| crystal | space group | case | functional | result |
|---|---|---|---|---|
| C8H8O2Te2 | P-1 | +1% biaxial strain in the (001) plane, other dimensions held | r2SCAN+D3(BJ)-ATM | elastic strain energy 0.168 meV per atom; average in-plane stress (σxx + σyy)/2 (tensile > 0) 0.236 GPa |
| Yb₃InN₂ | P6₃/mmc, hexagonal | - | r2SCAN | E_form -1.04 eV/atom |
| CrS₂ | R3m, rhombohedral | - | rev-vdW-DF2 | volume per atom 16.0 Å^3/atom |
| Hf₅ZrSn₂Ge | Amm2, orthorhombic | +1.2% axial strain in the [010] direction | SevenNet-0 (machine-learned potential) | volume per atom 21.6 Å^3/atom |
| LaRuCoSi₂ | I4̄m2, tetragonal | - | PBEsol | C33 172.4 GPa; C44 94.13 GPa; Poisson's ratio νH in the Hill approximation 0.244; polycrystalline longitudinal sound velocity 5.891 km s⁻¹; polycrystalline transverse sound velocity 3.429 km s⁻¹; elastic Debye temperature θD 445.0 K |
| MoF₆ | P3̄1m, trigonal | - | HSE06+D3 | calculated lowest direct bandgap 6.111 eV |
| HgAl₂Te₄ | P4̄2m, tetragonal | - | mBEEF | E_form -0.49 eV/atom |
| SbCr2AlO6 | R3 | - | r2SCAN | volume per atom 10.5 Å^3/atom |
| Y₆Ir₃CoNi₂Zn₃ | Imm2, orthorhombic | - | PBEsol | DOS within ~0.4 eV of EF 0.663 states/eV per atom |
| TaCr₂ | Fd3̄m, cubic | - | PBEsol | incompressibility 262 GPa |
| Sc₄Ag₂LiAl | R3̄m, rhombohedral | - | r2SCAN+SOC | E_form -0.23 eV/atom |
| anti-rutile Ti₂N | - | under +1.5% shear between [110] and [001] | r2SCAN | DOS within ~0.2 eV of EF 0.453 states/eV per atom; elastic strain energy 1.328 meV per atom; shearing stress 2.307 GPa |
| CBrN | P4/nmm, tetragonal | 1.5 GPa | PET-OMAD-S+D3(BJ) (machine-learned potential) | volume per atom 18.7 Å^3/atom |
| HgAsSb | P4/nmm, tetragonal | - | r2SCAN | incompressibility 38 GPa |
| H₄PdO₂I₂ | Pmna, orthorhombic | 2.5 GPa | PBEsol+DMFT | maximum long-time d-shell magnetic moment in the paramagnetic phase 0.035 μB; largest unscreened (instantaneous) d-shell local moment 0.822 μB |
| ScCuGa₂ | Cmcm, orthorhombic | - | BEEF-vdW | DOS within ~0.2 eV of EF 0.452 states/eV per atom |